According to HISS, the complex formed by interstitial Ni and a substitutional S dopant (Ni_i–S_Si) in diamond cubic Si (net spin 1 μB at charge +1 and 0 μB at charge 0, in a metastable form at charge +1) (remark: it has rearranged away from the named sites; from an extrapolated curve; such barriers missed their lab check, and real ones can be far lower) has a classical capture barrier from the configuration-coordinate curves (electron capture at charge +1) of 0.18 eV and a classical capture barrier from the configuration-coordinate curves (hole capture at charge 0) of 0.88 eV.
According to HSE06 hybrid DFT, the complex formed by interstitial H and a vacancy on the O sublattice (H_i–V_O) in InGaZnO4 in P2/m (with its cations ordered, on the O site with 3 In + 1 Zn neighbours at a mean 2.12 Å, net spin 1 μB at charge +2 and 0 μB at charge +1, in a metastable form at charge +1) (remark: one charge is never the lowest (negative U); the pair isn't bound at some charges; one vibration describes it poorly; such barriers missed their lab check, and real ones can be far lower) has a classical capture barrier from the configuration-coordinate curves (electron capture at charge +2) of 0.01 eV, a Marcus capture barrier (electron capture at charge +2) of 0.02 eV, a classical capture barrier from the configuration-coordinate curves (hole capture at charge +1) of 0.29 eV and a Marcus capture barrier (hole capture at charge +1) of 0.30 eV.